Simulation summary

TPSS gives SrAgTeBr (P4/nmm) a mean atomic volume of 28.4 Å³/atom.